SnF3(110) on a cubic carbon(110) substrate
functional: r2SCAN+rVV10 with HSE06 band edges
band offset VBM(film) − VBM(substrate): -0.32 eV
band offset CBM(film) − CBM(substrate): -1.66 eV

Pn-3m Cu2O(110) on I-42m Cu2CdGeTe4(110)
functional: r2SCAN+rVV10
ideal work of separation: 0.80 J m⁻²
interface dipole (ID): -0.17 eV

LaRhAs in I41md, tetragonal
functional: r2SCAN
rms atomic displacement of lanthanum per Cartesian direction at 0 K: 0.039 Å
rms atomic displacement of rhodium per Cartesian direction at 0 K: 0.041 Å
rms atomic displacement of arsenic per Cartesian direction at 0 K: 0.042 Å

TiNi6Cu in P4/mmm, tetragonal
functional: r2SCAN + SOC
magnetocrystalline anisotropy K: 0.099 MJ/m³
magnetic anisotropy ΔE: 0.0091 meV per magnetic atom
magnetocrystalline anisotropy field μ₀H_A: 0.98 T
hardness parameter κ: 1.38

AuSn5P4 in I4/mmm, tetragonal
functional: r2SCAN
principal EFG component V_zz at the Au site: 0.76 ×10²¹ V/m²
(V_xx − V_yy)/V_zz at the Au site: 0.00
Au NQCC (absolute value): 10.0 MHz
maximum gold nuclear quadrupole resonance (NQR) frequency: 5.01 MHz

Y5AuSb2 in Pnma
functional: r2SCAN+rVV10
principal EFG component V_zz at the Au site: 14.2 ×10²¹ V/m²
(V_xx − V_yy)/V_zz at the Au site: 0.84
Au NQCC (absolute value): 188 MHz
maximum gold nuclear quadrupole resonance (NQR) frequency: 105 MHz

Cu2HfSe3 in C2/m, monoclinic
functional: r2SCAN + SOC
remark: The undoped crystal's own electrons and holes change the coefficient by 10 μV/K or more up to 10¹⁸ per cm³ at 600 K and up to 10¹⁹ at 900 K, and the second set's often at heavier doping and lower temperature too. Those values, of which some even have their sign reversed, hang on the gap, and on giving electrons and holes the same relaxation time. r2SCAN usually makes a gap too narrow
undoped Seebeck coefficient α at 300 K (scattering rate ∝ DOS): -134 μV K⁻¹

HgCd3S4 in Pmn21
functional: HSE06 + SOC
undoped Seebeck coefficient α at 900 K (scattering rate ∝ DOS): -966 μV K⁻¹

ThNF in R-3m, rhombohedral, O_F
functional: r2SCAN with HSE06 band edges
ε(0/−1) − E_v: 0.04 eV
E_c − ε(0/−1): 3.24 eV

Na4HgP2 in R-3m, La on Hg's site
functional: DD-RSH-CAM
remark: further charges may be stable
ε(+1/0) − E_v: 1.62 eV
E_c − ε(+1/0): 0.49 eV
ε(0/−1) − E_v: 1.73 eV
E_c − ε(0/−1): 0.38 eV

a-Ba0.8Si0.2O1.2 in contact with gallium nitride
functional: r2SCAN
remark: a learned potential made the glass
density of the dielectric: 4.862 g cm⁻³
electronic contribution to the insulator's dielectric constant: 3.234

ytterbium/zinc telluride (001) stack
functional: r2SCAN
interface energy per unit area: -3.29 J m⁻²

IrPdGe2 in P21/m, monoclinic, Ir-193 Moessbauer spectrometry
functional: r2SCAN
Ir quadrupole splitting: 2.01 mm/s
principal EFG component V_zz at the Ir site: 11.5 ×10²¹ V/m²
(V_xx − V_yy)/V_zz at the Ir site: 0.92

NpN in Fm-3m
functional: r2SCAN
site-projected magnetic moment of Np: 3.18 Bohr magnetons
site-projected magnetic moment of N: -0.18 Bohr magnetons
lab value: ordered moment = 1.4 μB (for Np)

HgPuH2Cl8 in P-1, triclinic
functional: r2SCAN+rVV10
principal EFG component V_zz at the Hg site: 14.2 ×10²¹ V/m²
(V_xx − V_yy)/V_zz at the Hg site: 0.35
Hg NQCC (absolute value): 133 MHz
maximum mercury nuclear quadrupole resonance (NQR) frequency: 67.6 MHz

K4Sm3BiS8 in R-3m, rhombohedral
functional: r2SCAN+rVV10
remark: 4f levels left out
computed band-gap energy (incl. SOC): 2.56 eV